First-principles data

## Co5Ti [Cmmm]
GGA-PBEsol results
mean atomic volume: 10.9 Å^3/atom

## Nb4Mo [I4/m], -0.5% biaxial strain in the (001) plane
PET-OMAD-S (machine-learned potential) results
remark: without LO-TO splitting
highest phonon wavenumber at q = 0 (without LO–TO splitting): 214 cm^-1